DFT results

InGa4AlNP5 [Cm] / PET-OMat-S (machine-learned potential) / formation enthalpy: -0.37 eV per atom